1. Ti4Co2CuIn4 (#10): BEEF-vdW enthalpy of formation -0.18 eV per atom
2. orthopyroxene magnesium metagermanate, biaxially strained by -2.25% in the (001) plane, cell otherwise fixed: r2SCAN meta-GGA harmonic average of the effective mass of holes over crystal directions 6.110 m0, E_strain 11.12 meV/atom, half-trace of the in-plane stress tensor (compression negative) -7.389 GPa